Simulation summary

- amorphous InGaZnO4, O atom (bonded to 1 In and 2 Ga; 3.82 Å from the defect) at interstitial H (charge +1; as a hydroxyl; nearest metals Ga at 2.4 Å, Ga at 2.7 Å, Zn at 2.7 Å, Ga at 2.8 Å and Ga at 3.2 Å): HSE06 on r2SCAN geometries (remark: such values missed their lab check; a learned potential made the glass; includes a lasting rearrangement of the glass) quadrupole coupling C_Q of ¹⁷O 5.77 MHz
- m-hafnium(IV) oxide, defect pair of In substituting for Hf and an O vacancy (In_Hf–V_O), charge 0, spin 1/2, on the O site with 3 Hf at a mean 2.08 Å, about C1 symmetry, nucleus: O with 4 Hf at 2.13 to 2.32 Å, 4.11 Å from the atom with the most spin: DFT-HSE06 (remark: this charge is never the stable one) net p spin on the atom (in its PAW sphere) 0.016 electrons
- cell of 16 MgO formula units in the NaCl structure with 2 Be substituting for Mg, one quasi-random cell, (111) film at -1% biaxial strain, space group P1, pseudocubic axes a ≤ b ≤ c: DFT (LDA) (remark: the same calculation in r2SCAN+rVV10 missed its lab check; r2SCAN+rVV10 missed a lab check of how strain shifts anatase's soft mode) soft-mode frequency along a 477 cm-1, soft-mode frequency along b 477 cm-1, soft-mode frequency along c 395 cm-1, soft-mode share of the ionic permittivity along a 0.12, soft-mode share of the ionic permittivity along b 0.11, soft-mode share of the ionic permittivity along c 0.35
- pair of neutral Sr and Ru atoms in vacuum, lowest electronic state found, relative to the separate atoms: scalar-relativistic r2SCAN (remark: not checked against measurements; the basis may hold a barely bound electron too tightly) interaction energy (0.4 Å apart) 4860.2 eV
- clean (110) surface of tungsten, reaction MoO2Cl2 → MoO2Cl* + Cl* at a full inhibitor layer of acetic acid (bound by AcOH → C2H3O2* + ½ H2; 7.4 per nm²), 1.48 nm² cell: optB88-vdW//r2SCAN+rVV10 (remark: not checked against measurements; from a constrained structure, not a true saddle; the adsorbed precursor is ionized, so this holds only at about one per cell; the inhibitors move aside, over an unknown barrier) activation barrier (from the adsorbed state) 1.74 eV
- α-Al2O3 (R-3c), Mo on Al's site, in its lowest form at each charge: DFT-HSE06 (remark: not checked against measurements) relaxation volume (charge +1, Fermi level at the valence band top) 8.0 Å³, relaxation volume (charge +1, Fermi level at the conduction band bottom) 16.2 Å³
- α-quartz germanium(IV) oxide, Zr substituting for Ge (Zr_Ge): r2SCAN with HSE06 band edges + a polaron self-interaction correction zero phonon line (electron capture at charge +1) 4.38 eV, relaxation energy (electron capture at charge +1) 1.89 eV, mean phonon energy (electron capture at charge +1) 44 meV, lower bound on the Huang Rhys factor (electron capture at charge +1) 42.6, classical barrier to nonradiative capture (electron capture at charge +1) 0.83 eV, emission width at 300 K (electron capture at charge +1) 0.82 eV
- hydroxylated monoclinic ZrO2(-111), with 4.5 bridging OH per nm², C atom (in C9H17N2O3Zr; bonded to H, 2 C and Zr; C-C 1.41 to 1.52 Å, C-Zr 2.50 Å; one of 2 alike) of the adsorbed product of the step O-Zr(C5H5)(NMe2)2* + O3 → O-Zr(NMe2)2(C5H5O3)* (earlier: ZrCp(NMe2)3 binds at O-H and loses NMe2 as HNMe2), coverage 0.75 per nm²: r2SCAN ΔSCF on r2SCAN+rVV10 geometries (remark: not checked against measurements; the product may have lower forms) core-level C 1s binding-energy shift (relative to C bonded to H, 2 C and Zr in gaseous ZrCp(NMe2)3) -1.37 eV, initial-state part of the C 1s shift (relative to C bonded to H, 2 C and Zr in gaseous ZrCp(NMe2)3) -0.25 eV, final-state (screening) part of the C 1s shift (relative to C bonded to H, 2 C and Zr in gaseous ZrCp(NMe2)3) -1.12 eV
- amorphous In-Ga-Zn oxide (In:Ga:Zn = 1:2:1), In atom (bonded to 5 O; to 6 O without the defect; 2.47 Å from the defect) at an O vacancy (charge +2; the missing O was bonded to 3 In; nearest metals In at 2.3 Å, In at 2.5 Å, In at 2.7 Å, Ga at 3.3 Å and Ga at 3.9 Å): DFT-r2SCAN (remark: not checked against measurements; a learned potential made the glass; without the cell's charged background, about 0.2 eV higher per unit of positive charge; with the core hole its sign may differ) initial-state In 1s binding-energy shift (relative to its element's mean in the defect-free film) 0.81 eV, initial-state In 1s binding-energy shift (relative to the same atom without the defect) 0.69 eV
- the aqueous equilibrium [Ce(OH)3(H2O)4]⁺ ⇌ [Ce(OH)4(H2O)2] + H2O + H⁺: PBE0-D3(BJ)/SMD//B3LYP-D4 with no outer waters and a literature proton hydration energy (remark: the same calculation in ωB97M-V/SMD missed its lab check; the method's mean absolute error on like measurements is 4.1 log units) pKa at 25 °C 6.7
- α-cristobalite SiO₂(101) slab with single (Q3) silanols at a coverage of 4.9 nm⁻², surface O atom (bonded to H and Si, and to Hf of the adsorbate; donating an H bond to Cl; 0.2 Å above the adsorbate-free surface's top heavy atom) beside the adsorbed product of the step Ta-O-H* + HfCl4 → Ta-O-HfCl3* + HCl (earlier: TaCl5 binds at O-H and loses Cl as HCl, then H2O replaces the grafted group's Cl with OH, releasing HCl (four times)), coverage 0.61 per nm²: HSE06 ΔSCF on r2SCAN+rVV10 geometries (remark: its lab check passed, but had no case like this; the product may have lower forms) core-level O 1s binding energy (from the vacuum level of the adsorbate-free surface, calibrated to one measured line) 539.11 eV, core-level O 1s binding-energy shift (relative to the substrate's own line) 1.16 eV
- initially adsorbate-free TiN(100) slab with Cl added at an areal density of 8.4 nm⁻², recoil ejection of Cl from the surface, kick along the outward normal to the Cl atom, which has 1 Cl-Ti bond to the surface and is outermost, 0.71 nm² cell at 0 K, one trajectory after a recoil of 3.678 eV: r2SCAN molecular dynamics magnetic moment within the Cl's atomic spheres (at 13.73 fs) 0.00 μB, magnetic moment within the Cl's atomic spheres (at 26.57 fs) 0.00 μB, magnetic moment within the Cl's atomic spheres (at 46.21 fs) 0.00 μB, magnetic moment within the Cl's atomic spheres (at 71.48 fs) 0.30 μB
- cubic AlN (aluminium nitride) (F4̄3m), Zr_Al at the (111) intrinsic stacking fault, charge +1: PBEsol on rescaled r2SCAN geometries (VASP) (remark: not checked against measurements; uncertain by about 0.02 eV from the potential step across the fault) segregation energy (on the site nearest the fault plane, negative if bound, from the side of the polar fault on which the guest's energy is lower) 0.198 eV, segregation energy (on the lowest site near the fault, negative if bound, from the side of the polar fault on which the guest's energy is lower) -0.047 eV
- reaction Mo(CH2CHCH2)4(g) + (CH3)3CNH2(g) → Mo(s) + 14/3 CH3CHCH2(g) + CH3CN(g): ωB97M-V with measured sublimation enthalpies (remark: this method missed its lab check) reaction enthalpy at 298 K -0.81 eV
- ZrO₂ in the tetragonal P42/nmc structure with Be replacing 3.12% of the cations, charge-balanced by vacancies on 1.56% of the O sites, stress-free, one quasi-random Zr31BeO63 cell: r2SCAN+rVV10 (remark: the cell is held, and may deform if free) mean Born effective charge of Be 2.03 e, mean Born effective charge of Zr 5.40 e, mean Born effective charge of O -2.69 e
- SiGe (F-43m) with In on 3.12% of the Si sites (7.3×10²⁰ cm⁻³), ordered alloy, periodic array of neutral dopants, at the undoped r2SCAN lattice, no spin-orbit coupling: HSE06 on r2SCAN geometries (remark: not checked against measurements) energy of the conduction valley at L relative to the band edge (undoped host) 0.427 eV, change on doping in the energy of the conduction valley at L relative to the band edge 0.022 eV
- individual Se atom on a suspended, defect-free single-layer h-BN membrane, at the transition state for passing through: r2SCAN+rVV10 (remark: bonds of the sheet break open) harmonic wavenumber of the guest with the sheet held still (highest mode) 345 cm-1, harmonic wavenumber of the guest with the sheet held still (2nd highest mode) 295 cm-1
- O vacancy in a stack of monoclinic HfO₂(001) sandwiched between TiN(111) electrodes, 4.5 Å from the electrode's outer plane at interface 1, in the monoclinic HfO2, at a site bonded to 3 Hf, 6.3×10¹³ per cm²: DFT-r2SCAN (remark: one site in one model) number of Bader electrons that the electrode gains from the defect 0.03, shortest distance across the vacancy, Hf-Hf 3.35 Å
- gaseous ZnEt(OiPr), name: ethyl(isopropoxo)zinc: ωB97M-V//ωB97X-D3(BJ) (remark: not checked against measurements) vertical ionization energy 9.15 eV, adiabatic ionization energy 8.72 eV
- reaction Mo(N(CH3)2)2(NH3)* → Mo(HN(CH3)2)(N(CH3)2)(NH2)* on Mo/N-terminated β-Mo2N(001): r2SCAN+rVV10//rev-vdW-DF2 (remark: this method puts whole depositions too far uphill) reaction energy (each species adsorbed separately) 0.00 eV
- tetragonal (P42/nmc) Hf0.5Zr0.5O2 with Ce on 6.25% of the cation sites, clamped to the polar phase's (001) plane at -2% biaxial strain, in its own lowest orientation, one quasi-random Hf15Zr15Ce2O64 cell: r2SCAN+rVV10 volume per cation site 32.90 Å³, mean in-plane stress (positive if tensile) -7.8 GPa
- SiH₂I₂ adsorbed on the Ir(111)(2×2)-O surface with O in fcc hollows at 1/4 ML, coverage 0.98 per nm², intact: rev-vdW-DF2 (remark: at best metastable, as a reacted form is lower in r2SCAN+rVV10) shortest bond from adsorbate I to surface Ir 2.67 Å
- TiO₂(101) (anatase, clean surface), ordered monolayer of the amine C18H39N (R-NH2 → RNH2*, R = octadecyl): rev-vdW-DF2 (remark: this kind of calculation missed its lab check) packing density with the lowest energy per molecule (out of 2.58, 3.45 and 5.17) 2.58 molecules/nm²
- (1 1 0) antiphase domain boundary with translation vector 1/2[1 1̄ 1] in ScAl with the CsCl structure: DFT-PBEsol (remark: not checked against measurements) antiphase boundary energy 0.408 J/m²
- the gas-phase reaction SnF4 + H2O → SnF3(OH) + HF: transition-state theory on ωB97M(2)//PBE0-D3(BJ) (remark: not checked against measurements; the saddle lies below the separated products; the reactants first form a complex; the barrier from the reactants' complex may be much higher) log10 of the rate per molecule in s⁻¹ under 100 Pa of the co-reactant (200 °C) 3.0, log10 of the rate per molecule in s⁻¹ under 100 Pa of the co-reactant (300 °C) 3.0, log10 of the rate per molecule in s⁻¹ under 100 Pa of the co-reactant (400 °C) 3.1
- zinc-blende GeSi (F-43m), Ca on Si's site, ordered model, neutral, Ca relaxed off the site: DFT-PBEsol (remark: rough, as its electronic state depends on the k-points; rough, as an atom is too loosely held to be harmonic; rough, as it relaxed to another structure than r2SCAN's; that move may be an artifact of one k-point; rough, as its distortion may be an artifact of one k-point; sensitive to a small gap between the defect's levels) on-site force constant of Ca (softest direction) 2.7 eV/Å², on-site force constant of Ca (intermediate direction) 3.2 eV/Å², on-site force constant of Ca (stiffest direction) 8.1 eV/Å²
- gaseous GaHEt2, name: diethylhydridogallium: B2GP-PLYP-D3(BJ)//ωB97X-D3(BJ) (remark: not checked against measurements; the ion is at best metastable) adiabatic electron affinity -0.02 eV, anion vertical detachment energy 0.70 eV
- short-circuited Pt(001)/PbTiO₃(001)/Pt(001) capacitor with a tetragonal P4mm film, 17 cation planes thick, ending in TiO2, fcc Pt strained to fit the film, abrupt single-domain model, with Nb in place of all the outermost cations at its top interface: LDA on r2SCAN+rVV10 geometries (remark: not checked against measurements) energy difference between the polarities (polarized up minus down) -0.46 J/m²
- Sn substituting for Ga together with added H near the amorphous SiO₂/amorphous InGaZnO₄ interface (structural model 2), 3.9 Å into the amorphous InGaZnO4 from interface 1: DFT-HSE06 (remark: one site in one model; not checked against measurements) passivation reaction energy (negative if exothermic) exchanging atoms with H2 molecules (Fermi level at mid-gap of amorphous InGaZnO4) -1.81 eV
- the reaction TiI4* → TiI3* + I* on Si-terminated C54-TiSi2(111) precovered with 17.6 Ti per nm², 1.36 nm² cell: RPBE//rev-vdW-DF2 energy of the transition state relative to the gas-phase reactant -4.46 eV
- an isolated pair of neutral Zn and Os atoms, lowest electronic state found, spin-unrestricted: scalar-relativistic r2SCAN expectation value of S² (0.8 Å apart) 0.00, expectation value of S² (0.9 Å apart) 0.00, expectation value of S² (1 Å apart) 0.00, expectation value of S² (1.1 Å apart) 0.00, expectation value of S² (1.2 Å apart) 0.00, expectation value of S² (1.3 Å apart) 0.00
- gas-phase dissociative ionization e⁻ + Si(nBu)Cl3 → Si(nBu)Cl2 + Cl⁺ + 2 e⁻: ωB97M-V//ωB97X-D3(BJ) (remark: not checked against measurements) thermochemical threshold energy at 0 K 17.87 eV